Computed values

| compound | symmetry | functional | result | experimental value |
|---|---|---|---|---|
| TcN | F-43m | r2SCAN+rVV10 | mass density 7.92 g/cm³; E_hull (compound itself excluded from the hull) 165 meV per atom; cohesive energy (E_coh) 5.75 eV atom⁻¹; density of states at the Fermi level 0.43 per eV per atom | - |
| sulfur dioxide (SO2) | Aea2 | rev-vdW-DF2 | mass density 1.99 g/cm³; E_hull (compound itself excluded from the hull) -88 meV per atom | SO2 (phase not stated): density 1.928 g/cm³ (82 K) |
| nitrosonium hexafluorophosphate ((NO)(PF6)) | R3 | r2SCAN+rVV10 | mass density 2.78 g/cm³; cohesive energy (E_coh) 3.97 eV atom⁻¹ | - |
| Mn2HF3 | P4/nmm | r2SCAN+U | mass density 4.26 g/cm³ | - |
| silver gold antimonide Ag3Au2Sb | P-62m | r2SCAN+rVV10 | mass density 12.71 g/cm³; E_hull (compound itself excluded from the hull) 84 meV per atom; cohesive energy (E_coh) 3.30 eV atom⁻¹; density of states at the Fermi level 0.31 per eV per atom | - |
| SbAsSe3 | R3m | r2SCAN+rVV10 | mass density 5.75 g/cm³; E_hull (compound itself excluded from the hull) 41 meV per atom; cohesive energy (E_coh) 2.96 eV atom⁻¹ | - |
| scandium zirconium nitride Sc2ZrN3 | Immm | r2SCAN+rVV10 | mass density 5.37 g/cm³; E_hull (compound itself excluded from the hull) -1 meV per atom; cohesive energy (E_coh) 7.02 eV atom⁻¹; density of states at the Fermi level 0.19 per eV per atom | - |
| ZnSiAs2 | R3m | r2SCAN+rVV10 | mass density 4.69 g/cm³; E_hull (compound itself excluded from the hull) 110 meV per atom; cohesive energy (E_coh) 3.31 eV atom⁻¹; density of states at the Fermi level 0.10 per eV per atom | ZnSiAs2 (chalcopyrite, I-42d): density 4.7 g/cm³ |
| hafnium tin oxide HfSnO4 | Pmn21 | DFT-r2SCAN | mass density 8.10 g/cm³; E_hull (compound itself excluded from the hull) 22 meV per atom; cohesive energy (E_coh) 6.31 eV atom⁻¹ | - |
| TiVO3 | R3c | r2SCAN+U | mass density 4.69 g/cm³ | - |
| Bi2GeS4 | R-3m | r2SCAN+rVV10 | mass density 6.05 g/cm³; E_hull (compound itself excluded from the hull) 68 meV per atom; cohesive energy (E_coh) 3.41 eV atom⁻¹ | - |
| BaLaSbTe | P4/mmm | DFT-r2SCAN | mass density 5.57 g/cm³; cohesive energy (E_coh) 4.41 eV atom⁻¹ | - |
| KMn2HTe2 | Pmmn | r2SCAN+rVV10 | mass density 4.09 g/cm³; E_hull (compound itself excluded from the hull) 60 meV per atom; cohesive energy (E_coh) 3.15 eV atom⁻¹ | - |
| aluminum tungsten chloride Al2WCl2 | I4/mmm | DFT-r2SCAN | mass density 5.16 g/cm³; E_hull (compound itself excluded from the hull) 524 meV per atom; cohesive energy (E_coh) 4.05 eV atom⁻¹; density of states at the Fermi level 0.74 per eV per atom | - |
| aluminum antimonate (AlSbO4) | Cmmm | DFT-r2SCAN | mass density 5.77 g/cm³; E_hull (compound itself excluded from the hull) 8 meV per atom; cohesive energy (E_coh) 5.22 eV atom⁻¹ | - |
| scandium niobium nitride Sc4NbN5 | I4/m | DFT-r2SCAN | mass density 5.13 g/cm³; E_hull (compound itself excluded from the hull) 36 meV per atom; cohesive energy (E_coh) 6.67 eV atom⁻¹; density of states at the Fermi level 0.25 per eV per atom | - |